Within OFR2, Ga₃Na₂KTe₆ in C2/m is found to have an average DOS within approximately ±0.4 eV of the Fermi level of 0.332 states/eV per atom.
Within PBEsol, a neutral missing O atom (site 1 of 3) in Al₂Sm₂SrO₇ in I4/mmm (supercell of 48 atoms) is found to have a mean outward NN displacement Δr around the defect of 0.323 Å and a largest displacement of a host atom of 0.323 Å.
AlCo₂YC in Cmcm was studied in LDA, where its average DOS within approximately ±0.2 eV of the Fermi level equals 0.574 states/eV per atom.
Within HISS, a (001) slab of Fe₄ScSi₂ in P4₂/mnm (5.6 Å thin film) is found to have an average DOS within approximately ±0.2 eV of the Fermi level of 0.305 states/eV per atom, a spin polarisation near the Fermi level of 25.85 % and a maximum site-projected spin moment of 2.994 μ_B.
A neutral missing Rh atom in Cu₅Rh in Cmmm (Cu-rich environment, 36 atoms per supercell) was studied in r2SCAN, where its E_form equals 1.2 eV.
Within LDA, a Mg atom occupying an Ag lattice site in Ga₄CuAg in P4/mmm (on 1 of 4 sublattice sites) is found to have an average DOS within approximately ±0.4 eV of the Fermi level of 0.312 states/eV per atom.
Neutral Mo on the Ta site in MoNbTaP₃ in Amm2 (30-atom supercell, referenced to the pure elements) was studied in mBEEF (remark: doubtful: it includes the strain energy of another functional's geometry), where its E_form equals 0.8 eV.
Cu7Al3 in C2/m was studied in r2SCAN, where its shortest interatomic distance equals 2.506 Å.
MgCu2GeTe4 in I-42m was studied in B3LYP, where its computed widest band gap in the vicinity of the Fermi level equals 1.292 eV and its computed E_gap (HOMO-LUMO) equals 1.292 eV.
TaTi5 in P6/mmm was studied in vdW-DF2 (remark: doubtful: it includes the strain energy of another functional's geometry), where its formation energy per atom equals 0.0 eV/atom.
A (110) slab of BiCuCa in F4̄3m (4.7 Å thin film) was studied in HSE06, where its IP equals 3.0 eV.
A neutral Sb vacancy in Pt2BiSb in P-6m2 (32-atom cell, from the pure elements) was studied in PET-MAD-S 1.6 (machine-learned potential), where its E_form equals 1.9 eV.
A (001) slab of GaLa₂N₃ in C2/c (5.9 Å thin film) was studied in HISS, where its CBM depth below vacuum equals 1.9 eV.
Within HSE06, Hf4GePN2 in P-6m2 is found to have an average DOS within approximately ±0.2 eV of the Fermi level of 0.219 states/eV per atom.
InBiSb₂Se₆ in Cm was studied in HSE06+D3, where its unit-cell parameter a equals 19.53 Å, its b-axis length equals 4.017 Å, its c equals 7.047 Å, its theoretical density equals 6.299 g cm⁻³, its mean NN distance equals 2.749 Å and its β (conventional cell) equals 96.69 degrees.
A (100) slab of AlPd₂ScSr in I4̄m2 (8.5 Å thin film) was studied in PBEsol (remark: doubtful), where its average DOS within approximately ±0.2 eV of the Fermi level equals 0.752 states/eV per atom.
An In atom occupying a Sn lattice site (site 3 of 3) in Sn₃Pb₅S₄Se₄ in Pmm2 (on 1 of 6 sublattice sites) was studied in PBEsol, where its substitutional energy equals 0.2 eV.
La2Co3Ir3Rh4 in Imm2 was studied in r2SCAN, where its net magnetic moment μ equals 0.5 μ_B/atom.
The (11-20) surface of RuNiCu2 in R3m (7.7 Å film) was studied in SOGGA (remark: doubtful: it includes the strain energy of another functional's geometry), where its surface energy equals 2.6 J/m².
A neutral missing vanadium atom in WVTi₃C₅ in R3m (supercell of 40 atoms) was studied in HSE06, where its average DOS within approximately ±0.4 eV of the Fermi level equals 0.200 states/eV per atom.
A (110) film of La2Sc (about 10 Å thick, with Ag for the outermost La) was studied in HSE06, where its workfunction equals 3.4 eV.
TiHfS₃Se in Pm was studied in rev-vdW-DF2, where its computed E_g equals 0.0 eV.
MnGeCl₄ in C2/m was studied in MS-PBEl, where its maximum site-projected spin moment equals 4.537 μ_B.
NaHgPS4 in I-4 was studied in PBEsol, where its computed E_g equals 2.2 eV.
Within PBEsol, a neutral missing Al atom (site 2 of 2) in Al₃Ti₂Hf₄C₃ in C2/c (24-atom supercell, referenced to the pure elements) is found to have an E_form of 2.8 eV.
Ni₂Pt₈RuIrSi₈ in Pm was studied in BLYP (remark: doubtful: it includes the strain energy of another functional's geometry), where its formation energy per atom equals -0.4 eV/atom.
A neutral In vacancy (site 1 of 2) in Co3Ni3In2 in Amm2 (32-atom cell, from the pure elements) was studied in MACE-MPA-0 (machine-learned potential), where its E_form equals 2.4 eV.
InTa₃ in P4/mmm was studied in HISS, where its atomic volume equals 19 Å3/atom.
Within LDA, the (110) surface of HfCu4Zn4 in I4/mmm (11.9 Å film) is found to have a workfunction of 4.7 eV.
Co₂Fe₂Mn₃ in R3̄m was studied in MACE-MPA-0 (machine-learned potential), where its atomic volume equals 11 Å3/atom.
A neutral missing Al atom (13-fold site) in Al₅Mn₂Y in I4/mmm (supercell of 32 atoms) was studied in r2SCAN, where its mean outward NN displacement Δr around the defect equals 0.016 Å and its largest displacement of a host atom equals 0.177 Å.
The (110) surface of Ti4MoNi in P4/mmm (4.4 Å film) was studied in PBEsol, where its workfunction equals 4.3 eV.